Computed values

According to DD-r2SCAN, the Cu–C complex (Cu_i–C_O) in α-quartz SiO2 (total spin moment of 1 μB in the -2 charge state and 0 μB in the -3 charge state, with a metastable structure in the -3 charge state) (remark: one charge is never the lowest (negative U); an unsure charge correction; such values missed their lab check) has an emission width at 0 K (hole capture at charge -3) of 0.59 eV.
According to DFT (r2SCAN), the Si–N complex (Si_Hf–N_O) in HfO2 (#29) (charge +3, at a 3-fold site of O, C1 symmetry, atom: the defect's Si, with 4 O and 1 N as neighbours) has an on-site force constant (stiffest axis, with all other atoms held) of 41.0 eV/Å², an on-site force constant (middle axis, with all other atoms held) of 30.9 eV/Å² and an on-site force constant (softest axis, with all other atoms held) of 22.8 eV/Å².
At the r2SCAN + harmonic transition-state theory level, N_i migration in Ni3Al (#221) (NH3 and H2 partial pressures of 1 bar each, dilute-solution approximation, compound formation neglected) (remark: not checked against measurements; run without spin, though r2SCAN would give the crystal moments) shows a log10 of the permeability in atoms/(m s) (100 °C) of -12.5 and a log10 of the permeability in atoms/(m s) (400 °C) of 3.9.
According to DFT (r2SCAN), B on Ge's site next to interstitial O in diamond-cubic Ge (Fd-3m) (at the measured lattice, charge -1, C1 but nearly Cs symmetry) has a bond length O-B (at the defect, 64-site cell, one k-point) of 1.368 Å and a net spin moment of 0 μB.
At the DFT (PBEsol) level, a single Fe adatom at a densely packed step edge of Ta(110) (remark: the same calculation in r2SCAN+rVV10 missed its lab check on barriers; a lower route may have been missed) shows a barrier for descending the step by a hop, from its upper edge of 1.461 eV.
At the r2SCAN+rVV10 level, the etch step (*Si)2(*SiF)SiF + F2(g) → (*Si)2SiF2 + *SiF2 (F2 breaking the Si-Si dimer bond; doped with As; As in place of a subsurface Si, two bonds from the site) on (2×1)-reconstructed Si(100) surface with each dimer atom capped by a single F (cell area 1.18 nm²) (remark: a state is metallic, and so sensitive to the k-mesh; for very heavy doping, and the dopant's effect is uncertain by about 0.1 eV) shows a zero-point correction to the reaction energy (from the separated reactants to the product) of 0.09 eV.
According to r2SCAN + transition-state theory, interstitial H in amorphous InGaZnO4 (mean over sites) (remark: a learned potential made the glass; not checked against measurements; leaves out hops that are too fast for the theory, which lowers the mean) has a log10 of the lowest-barrier hop's rate per second (charge +1, the proton moves to another O, at 400 °C) of 8.6.
According to LAK on r2SCAN geometries, a Ga atom (bonded to 5 O at 1.87 to 2.03 Å) in amorphous In-Ga-O with In:Ga = 2:1 (non-defective cell, melt-quench realization 5) (remark: such values missed their lab check; a learned potential made the glass) has a quadrupole coupling C_Q of ⁷¹Ga of -20.2 MHz.
At the DFT (r2SCAN) level, the Li–Be complex (Li_Al–Be_Al) in wurtzite AlN (#186) (lowest-energy structure taken separately for each charge) (remark: not checked against measurements) shows a relaxation volume (charge -1, Fermi level at the valence band top) of -0.6 Å³, a relaxation volume (charge -1, Fermi level at the conduction band bottom) of -7.3 Å³, a slope of the formation energy with tensile biaxial strain in the (001) plane (charge -1, Fermi level at the valence band top) of -135 meV/%, a slope of the formation energy with tensile strain under uniaxial stress along [100] (charge -1, Fermi level at the valence band top, minimum over orientations) of -65 meV/% and a slope of the formation energy with tensile strain under uniaxial stress along [100] (charge -1, Fermi level at the valence band top, maximum over orientations) of -38 meV/%.
According to hybrid DFT (HSE06), a Si vacancy near the SiO2/Si0.75Ge0.25(001) interface (Si0.75Ge0.25 strained to Si) (Si0.75Ge0.25 side of interface 1, d = 0.9 Å, NN = 2 O + 2 Si) (remark: one site in one model; its rebonding leaves an atom further out short of a bond) has a net spin moment (charge state -2) of 0.00 μB and a shortest distance across the vacancy, O-Si (charge state -2) of 1.67 Å.
According to r2SCAN ΔSCF on r2SCAN+rVV10 geometries, a surface Ti atom (bonded to 5 O, and to N of the adsorbate; 1.5 Å below the adsorbate-free surface's top heavy atom) beside intact adsorbed SiMe2(NMe2)2 on hydroxylated anatase TiO2(001) at a terminal OH coverage of 4.7 nm⁻² (coverage 0.78 × 10¹⁴ cm⁻²) (remark: its lab check passed, but had no case like this; the real surface's full reconstruction is left out; its calibration, in a metal, may not carry over; at best metastable, as a reacted form is lower; less sure, as electrons probably drifted into a level that the hole pulls down; less sure for a transition metal in a compound) has a core-level Ti 2p3/2 binding energy (from the vacuum level of the adsorbate-free surface, calibrated to one measured line) of 463.19 eV.
According to CCSD(T)//ωB97X-D3(BJ), the gas-phase dissociative ionization e⁻ + BMe2(OtBu) → BMe2⁺ + OtBu + 2 e⁻ (remark: not checked against measurements) has a thermochemical threshold energy at 0 K of 11.93 eV.
According to TASK, interstitial O near the interface of amorphous HfO2 on amorphous InGa3Zn2O8 (1.0 Å into the amorphous InGa3Zn2O8 from interface 2, bonded to 1 Hf + 1 In + 2 O at charge +2, bonded to 2 Hf + 1 In at charge -2) (remark: one site in one model; a metastable level in HSE06; the glass itself may hold the carrier; the defect moves or rebonds away from this site; not converged with the cell's size; the same calculation in HSE06 missed its lab check) has a transition level above valence band of amorphous InGa3Zn2O8 (-1/-2) of 0.62 eV.
According to r2SCAN+rVV10, an AbbA BaC-stacked antiparallel bilayer of CdI2-type ZnBr2 on GaSe (stacking listed bottom to top, anions in uppercase, layers strained to a common in-plane lattice constant) (remark: not checked against measurements) has an interlayer spacing between the facing atomic planes of 3.324 Å, an electrostatic potential step (vacuum above minus below) of 70.1 mV, an interlayer breathing mode of rigid layers of 26.4 cm-1 and an electron transfer from the lower layer to the upper of -1.71 ×10¹² cm⁻².
At the harmonic transition-state theory on optB88-vdW//rev-vdW-DF2 level, the reaction Ir(C2H4)2(Cp)* → Ir(C2H4)2* + (Cp)* on Ir(111) precovered with 3.7 NH per nm² (supercell area of 1.61 nm²) (remark: the same calculation in rev-vdW-DF2 missed its lab check on clean surfaces' barriers; the layer has a lower arrangement that the search missed; the search may have missed a lower arrangement of the layer; a lower path, on which other bonds change too, may exist; the saddle is mainly another motion than the bond's breaking; may be too fast, as any rise to the separated fragments isn't counted) shows a log10 of the forward rate constant in s⁻¹ (200 °C) of -3.9, a log10 of the forward rate constant in s⁻¹ (300 °C) of -1.0, a log10 of the forward rate constant in s⁻¹ (400 °C) of 1.0 and a log10 of the reaction probability per collision from the gas (300 °C, if the layer doesn't block it) of -9.5.
According to DFT (r2SCAN), a Ga atom (bonded to 4 O; 3.57 Å from the defect) at interstitial H (charge -1; as a hydroxyl; nearest metals Ga at 2.4 Å, Ga at 2.5 Å, In at 2.6 Å, Ga at 3.0 Å and Ga at 3.1 Å) in amorphous In-Ga-O with In:Ga = 1:5 (remark: not checked against measurements; a learned potential made the glass; metals trap two of the electrons, and in HSE06 such forms are almost never as stable as charge +1; without the cell's charged background, about 0.2 eV higher per unit of positive charge; with the core hole its sign may differ) has an initial-state Ga 1s binding-energy shift (relative to its element's mean in the defect-free film) of 0.18 eV and an initial-state Ga 1s binding-energy shift (relative to the same atom without the defect) of -0.21 eV.